optB88-vdW//rev-vdW-DF2 gives RuCl2(CO) adsorbed on Ru(0001) with an O precoverage of 9.8 nm⁻² (1.02 nm² of surface per periodic cell) (remark: the same calculation in rev-vdW-DF2 missed its lab check on clean surfaces; the layer rearranges into a higher form than its reference, and a lower one may exist; an adsorbed state may be short-lived) a change in E_ads with respect to the pristine surface (positive = less strongly bound) of 1.51 eV.